Crystal & Space group & Functional & Result \\
\hline
KBaIr intermetallic & P4/nmm, No. 129 & r²SCAN & V/N 42.7 Å3/atom \\
perovskite gadolinium scandate & - & r²SCAN & elongation of the Wulff polyhedron 1.066; Wulff shape flatness 1.03; weighted surface energy of the Wulff shape 1.37 J m⁻²; ΔE_f (5 nm particle) -3.659 eV atom⁻¹ \\
CaGeSe₂ & Pm, No. 6 & the study of doping limits (r²SCAN+rVV10, against HSE06's band edges) & n-type pinning energy below the CBM 0.765 eV; lowest Fermi level attainable by p-type doping, referenced to the VBM -0.39 eV \\
Sc₅Sb₄Se & Immm, No. 71 & r²SCAN & surface energy for the energetically favored orientation and termination 0.53 J m⁻² \\